intermetallic LaAu2Li2 (I4/mmm), +1.6% isotropic strain within the (001) plane by hybrid DFT (HSE06) -> calculated energy gap 0.00 eV
In2Ga2N3As (P3m1), uniaxially strained by +0.8% along [0001] by PET-OMAD-S (machine-learned potential) -> E_strain 0.576 meV per atom, tension-positive uniaxial stress 1.386 GPa
intermetallic Mg2ZnAl2 (P2/m) by PET-MAD-S 1.6 (machine-learned potential) (remark: doubtful) -> lowest zone-center optical phonon frequency (negative if imaginary) 68.89 cm⁻¹
intermetallic Co2MnGa (P4/mmm), P4/mmm configuration 1 prior to optimization by DFT (r2SCAN) (remark: doubtful) -> spin polarisation of the electronic states near the Fermi level 1.57 %
NiAs-type BeTe, P = 20 GPa by DFT (LDA) -> mean density of states in a window of roughly ±0.2 eV centred on EF 0.156 states/eV per atom, average band velocity magnitude at EF 6.506 10⁵ m/s
CdAu4As2 (cadmium gold arsenide) (R-3m) by DFT (LDA) -> atomic volume 17.7 Å³/atom
CdSnSTe (Cm) by PET-OMat-S (machine-learned potential) -> lowest zone-center optical phonon frequency (negative if imaginary) 26.59 cm⁻¹
SnGeSi8 (Imm2) by SCAN+rVV10 -> effective mass of electrons 0.27 mₑ
Fe2Pt (C2/m), at 9 GPa by MGGAC -> mean density of states in a window of roughly ±0.2 eV centred on EF 0.619 states/eV per atom, spin polarisation of the electronic states near the Fermi level -57.89 %, maximum atom-resolved spin moment 3.055 Bohr magnetons
CsBe4As3 (cesium beryllium arsenide) (P4/mmm), [001] axis strained by +3%, remaining dimensions unchanged by hybrid DFT (HSE06) -> mean nearest-neighbour (NN) spacing 2.466 Å, shortest Be–neighbor distance in the first coordination shell 2.258 Å, longest Be–neighbour distance in the first coordination sphere 2.958 Å
BiGaSeO6 (P312), same cell size and shape as BiGaTeO6 by PET-OMAD-S+D3(BJ) (machine-learned potential) -> compression modulus 99 GPa
SnPt3Te8 (tin platinum telluride) (P-3m1), -1% isotropic strain within the (0001) plane by DFT (LDA) -> mean density of states in a window of roughly ±0.4 eV centred on EF 0.418 states/eV per atom